## Au3 Gd1 Li2 (space group P4/mmm, tetragonal)
HSEsol results
computed bandgap energy: 0.00 eV